DFT results

- O<sub>ads</sub> on (111)-oriented Ag: the mean of r²SCAN and BEEF-vdW O chemisorption energy at 1/4 ML -0.35 eV, E<sub>ads</sub>(O) from 1/4 to 1/2 ML 0.6 eV, differential O adsorption energy from 1/2 to 1 ML 1.60 eV, change in work function at a coverage of 1/4 monolayer 1.21 eV, ω<sub>⊥</sub> of adsorbed O at θ = 1/4 ML 373 cm-1, surface–subsurface layer swap energy with adsorbed O 0.00 eV/atom
- oxygen on Pt(111) at +1.3% strain: the mean of r²SCAN and BEEF-vdW O chemisorption energy at 1/4 ML -1.19 eV, change in work function at a coverage of 1/4 monolayer 0.15 eV, surface–subsurface layer swap energy with adsorbed O 0.00 eV/atom
- oxygen on a monolayer of Rh on Ag(111) at +1% strain: the mean of r²SCAN and BEEF-vdW O chemisorption energy at 1/4 ML -3.09 eV, E<sub>ads</sub>(O) from 1/4 to 1/2 ML -2.30 eV, surface–subsurface layer swap energy with adsorbed O 0.82 eV/atom
- O adsorbed on monolayer Ir on Pd/Cu(111) under +4.2% strain: HSE06 (our DFT code) O chemisorption energy at 1/4 ML -2.33 eV, change in work function at a coverage of 1/4 monolayer 0.15 eV
- O adsorbed on monolayer Rh on Ir/Ag(111) under +2% strain: the mean of r²SCAN and BEEF-vdW O chemisorption energy at 1/4 ML -2.49 eV, E<sub>ads</sub>(O) from 1/4 to 1/2 ML -1.97 eV, differential O adsorption energy from 1/2 to 1 ML -1.57 eV, change in work function at a coverage of 1/4 monolayer 0.31 eV, ω<sub>⊥</sub> of adsorbed O at θ = 1/4 ML 368 cm-1, surface–subsurface layer swap energy with adsorbed O -0.15 eV/atom
- oxygen on a monolayer of Ir on Ir on Os(0001) at -5% strain: the mean of r²SCAN and BEEF-vdW O chemisorption energy at 1/4 ML -1.50 eV, ω<sub>⊥</sub> of adsorbed O at θ = 1/4 ML 555 cm-1, surface–subsurface layer swap energy with adsorbed O 0.00 eV/atom
- O adsorbed on monolayer Rh on Ru/Ag(111) under +1.6% strain: r²SCAN (VASP, free layers: 2) O chemisorption energy at 1/4 ML -2.48 eV, E<sub>ads</sub>(O) from 1/4 to 1/2 ML -1.73 eV, differential O adsorption energy from 1/2 to 1 ML -1.19 eV
- O* on strained Re(0001) (ε = +2%): the mean of r²SCAN and BEEF-vdW O chemisorption energy at 1/4 ML -3.70 eV, E<sub>ads</sub>(O) from 1/4 to 1/2 ML -3.56 eV, differential O adsorption energy from 1/2 to 1 ML -3.08 eV, ω<sub>⊥</sub> of adsorbed O at θ = 1/4 ML 523 cm-1, surface–subsurface layer swap energy with adsorbed O 0.00 eV/atom